Q: What does r2SCAN on HSE06 geometries give for the Sn-Sn pair (Sn<sub>Si</sub>–Sn<sub>Si</sub>) in quartz (SiO<sub>2</sub>) (P3<sub>2</sub>21) (charge -1, spin 1/2, about C1 symmetry, nucleus: O with 1 Si at 1.59 Å and 1 Sn at 1.95 Å, 3.04 Å from the atom with the most spin) (remark: a lower, rearranged state exists; in a test radical the isotropic part was over 25% off the all-electron value)?
A: The isotropic hyperfine parameter a for ¹⁷O is -20.1 MHz and the uniaxial hyperfine constant b of the oxygen-17 nucleus (A∥ = a + 2b) is -2.03 MHz.

Task: estimate the r2SCAN on HSE06 geometries result for the La-Al pair (La<sub>Zr</sub>–Al<sub>Zr</sub>) in m-ZrO<sub>2</sub> (charge -1, spin 1/2, about C1 symmetry, nucleus: O with 3 Zr at 2.05 to 2.14 Å, 4.8 Å from the atom with the most spin) (remark: this charge is never the stable one; in a test radical the isotropic part was over 25% off the all-electron value).
Answer: isotropic hyperfine parameter a for ¹⁷O -5.49 MHz and uniaxial hyperfine constant b of the oxygen-17 nucleus (A∥ = a + 2b) -3.63 MHz

Task: estimate the r2SCAN on HSE06 geometries result for the H-Hf pair (H<sub>i</sub>–Hf<sub>Al</sub>) in theta-Al<sub>2</sub>O<sub>3</sub> (charge -1, spin 1/2, on the Al site with 6 O at a mean 1.93 Å, about Cs symmetry, nucleus: O with 2 Al at 1.75 Å and 1 Hf at 2.16 Å, 2.16 Å from the atom with the most spin) (remark: in a test radical the isotropic part was over 25% off the all-electron value).
Answer: isotropic hyperfine parameter a for ¹⁷O -27.6 MHz and uniaxial hyperfine constant b of the oxygen-17 nucleus (A∥ = a + 2b) -2.58 MHz

Q: What does DD-PBE0 on HSE06 geometries give for the Zr-Si pair (Zr<sub>Y</sub>–Si<sub>Y</sub>) in cubic Y<sub>2</sub>O<sub>3</sub> (charge +1, spin 1/2, on the Y site with 6 O at a mean 2.28 Å and the Y site with 6 O at a mean 2.28 Å, about C1 symmetry, nucleus: O with 1 Si at 1.66 Å, 2 Y at 2.49 to 2.66 Å and 1 Zr at 2.76 Å, 2.76 Å from the atom with the most spin) (remark: this charge is never the stable one)?
A: The isotropic hyperfine parameter a for ¹⁷O is -39.8 MHz, the uniaxial hyperfine constant b of the oxygen-17 nucleus (A∥ = a + 2b) is -2.31 MHz, the e²qQ/h for ¹⁷O is -4.11 MHz and the integrated spin magnetization in the atom's Voronoi volume is 0.060 electrons.

Q: What does PBEsol on HSE06 geometries give for the La-F pair (La<sub>Hf</sub>–F<sub>O</sub>) in ordered Hf<sub>0.5</sub>Zr<sub>0.5</sub>O<sub>2</sub> (Pc) (polar orthorhombic phase, Hf and Zr in alternate (001) planes, charge -1, spin 1/2, on the O site with 1 Hf and 2 Zr at a mean 2.11 Å, about C1 symmetry, nucleus: O with 2 Zr at 2.06 to 2.23 Å, 1 Hf at 2.15 Å and 1 La at 2.82 Å, 2.23 Å from the atom with the most spin)?
A: The isotropic hyperfine parameter a for ¹⁷O is -2.99 MHz, the uniaxial hyperfine constant b of the oxygen-17 nucleus (A∥ = a + 2b) is -3.94 MHz, the e²qQ/h for ¹⁷O is 0.94 MHz and the integrated spin magnetization in the atom's Voronoi volume is 0.054 electrons.

Q: What does HSE give for the Mg-Cl pair (Mg<sub>Ga</sub>–Cl<sub>O</sub>) in monoclinic Ga<sub>2</sub>O<sub>3</sub> (charge +1, spin 1/2, on the O site with 3 Ga at a mean 1.91 Å and the Ga site with 6 O at a mean 2.00 Å, about C1 symmetry, nucleus: O with 2 Ga at 1.92 to 2.09 Å and 1 Mg at 2.17 Å, with the most spin)?
A: The isotropic hyperfine parameter a for ¹⁷O is -52.4 MHz, the uniaxial hyperfine constant b of the oxygen-17 nucleus (A∥ = a + 2b) is -129 MHz, the e²qQ/h for ¹⁷O is -13.9 MHz, the η<sub>Q</sub> is 0.45, the integrated spin magnetization in the atom's Voronoi volume is 0.876 electrons and the s-projected spin magnetization within the atom's PAW sphere is 0.013 electrons.

Q: What does DD-PBE0 on HSE06 geometries give for the Si-Si pair (Si<sub>Hf</sub>–Si<sub>Hf</sub>) in polar orthorhombic HfO<sub>2</sub> (Pca2<sub>1</sub>) (charge -1, spin 1/2, about C1 symmetry, nucleus: O with 1 Si at 1.65 Å and 2 Hf at 2.19 to 2.21 Å, 1.65 Å from the atom with the most spin) (remark: this charge is never the stable one; the electron may be partly the host's own)?
A: The isotropic hyperfine parameter a for ¹⁷O is -70.9 MHz, the uniaxial hyperfine constant b of the oxygen-17 nucleus (A∥ = a + 2b) is -12.0 MHz, the e²qQ/h for ¹⁷O is 3.27 MHz and the integrated spin magnetization in the atom's Voronoi volume is 0.073 electrons.

Task: estimate the PBEsol on HSE06 geometries result for F on O's site next to N on O's site in hexagonal La2O3 (P-3m1) (charge -1, spin 1/2, on the O site with 6 La at a mean 2.73 Å and the O site with 4 La at a mean 2.39 Å, about Cs symmetry, nucleus: O with 4 La at 2.32 to 2.46 Å, 2.46 Å from the atom with the most spin, mean of 2 alike) (remark: this charge is never the stable one; the defect's images may have set the spin's place).
Answer: isotropic hyperfine parameter a for ¹⁷O -0.34 MHz, uniaxial hyperfine constant b of the oxygen-17 nucleus (A∥ = a + 2b) -2.54 MHz and integrated spin magnetization in the atom's Voronoi volume 0.050 electrons

Q: What does PBEsol on HSE06 geometries give for B on Si's site next to P on Si's site in HfSiO4 (I41/amd) (charge -1, spin 1/2, about C1 symmetry, nucleus: O with 1 P at 1.68 Å and 2 Hf at 2.11 to 2.18 Å, 1.68 Å from the atom with the most spin) (remark: this charge is never the stable one)?
A: The isotropic hyperfine parameter a for ¹⁷O is -137 MHz, the uniaxial hyperfine constant b of the oxygen-17 nucleus (A∥ = a + 2b) is -24.6 MHz, the e²qQ/h for ¹⁷O is -3.90 MHz and the integrated spin magnetization in the atom's Voronoi volume is 0.162 electrons.

Task: estimate the r2SCAN on HSE06 geometries result for the Sc-B pair (Sc<sub>Mg</sub>–B<sub>Mg</sub>) in MgO (Fm-3m) (charge -1, spin 1/2, about Cs symmetry, nucleus: O with 5 Mg at 1.96 to 2.06 Å, 2.73 Å from the atom with the most spin, mean of 2 alike) (remark: in a test radical the isotropic part was over 25% off the all-electron value).
Answer: isotropic hyperfine parameter a for ¹⁷O -40.8 MHz and uniaxial hyperfine constant b of the oxygen-17 nucleus (A∥ = a + 2b) -4.73 MHz

Q: What does HSE give for the Ga-Al pair (Ga<sub>Ge</sub>–Al<sub>Ge</sub>) in rutile GeO<sub>2</sub> (P4<sub>2</sub>/mnm) (charge -1, spin 1/2, about Cs symmetry, nucleus: O with 1 Ge at 1.95 Å, 1 Al at 1.98 Å and 1 Ga at 2.05 Å, with the most spin)?
A: The isotropic hyperfine parameter a for ¹⁷O is -54.1 MHz, the uniaxial hyperfine constant b of the oxygen-17 nucleus (A∥ = a + 2b) is -125 MHz, the e²qQ/h for ¹⁷O is -12.1 MHz, the η<sub>Q</sub> is 0.30, the integrated spin magnetization in the atom's Voronoi volume is 0.826 electrons and the s-projected spin magnetization within the atom's PAW sphere is 0.013 electrons.